Computed values

Q: What does ωB97M-V//ωB97X-D3(BJ) give for gaseous Ti(OiPr)3⁻ (anion of: triisopropoxotitanium)?
A: The ground-state multiplicity is 1.

Q: What does ωB97M-V//ωB97X-D3(BJ) give for gaseous ReOBr (name: bromooxorhenium)?
A: The ground-state multiplicity is 3.

Task: estimate the ωB97M-V//ωB97X-D3(BJ) result for gaseous TiF(OH)2⁻ (anion of: fluorodihydroxotitanium).
Answer: ground-state multiplicity 1

Q: What does ωB97M-V//ωB97X-D3(BJ) give for gaseous AlMe2(AsH3)⁺ (cation of: (arsine)dimethylaluminium)?
A: The ground-state multiplicity is 1.

Task: estimate the ωB97M-V//ωB97X-D3(BJ) result for gaseous Sn(SiH3) (name: (silyl)tin).
Answer: ground-state multiplicity 2

Q: What does ωB97M-V//ωB97X-D3(BJ) give for gaseous CoF2Cl⁻ (anion of: chlorodifluorocobalt)?
A: The ground-state multiplicity is 4.

Q: What does ωB97M-V//ωB97X-D3(BJ) give for gaseous Cu(NEtMe)⁺ (cation of: (ethylmethylamido)copper)?
A: The ground-state multiplicity is 2.

Task: estimate the ωB97M-V//ωB97X-D3(BJ) result for gaseous TiMe (name: methyltitanium).
Answer: ground-state multiplicity 4

Task: estimate the ωB97M-V//ωB97X-D3(BJ) result for gaseous VH2⁺ (rearranged, cation of: vanadium dihydride).
Answer: ground-state multiplicity 5

Q: What does ωB97M-V//ωB97X-D3(BJ) give for gaseous Ru(CO)4(NH3)⁺ (cation of: amminetetracarbonylruthenium)?
A: The ground-state multiplicity is 2.

Q: What does ωB97M-V//ωB97X-D3(BJ) give for gaseous SbI2⁺ (cation of: antimony diiodide)?
A: The ground-state multiplicity is 1.

Task: estimate the ωB97M-V//ωB97X-D3(BJ) result for gaseous V(O)Me2⁺ (cation of: dimethyloxovanadium).
Answer: ground-state multiplicity 1

Task: estimate the ωB97M-V//PBE0-D3(BJ) result for gaseous SbI.
Answer: spin multiplicity of the ground state 3

Q: What does ωB97M-V//ωB97X-D3(BJ) give for gaseous YH⁻ (anion of: yttrium monohydride)?
A: The ground-state multiplicity is 2.

Task: estimate the ωB97M-V//ωB97X-D3(BJ) result for gaseous Rh(dmae)2 (name: bis(2-dimethylaminoethoxo)rhodium).
Answer: ground-state multiplicity 2

Task: estimate the ωB97M-V//PBE0-D3(BJ) result for gaseous InEt2.
Answer: spin multiplicity of the ground state 2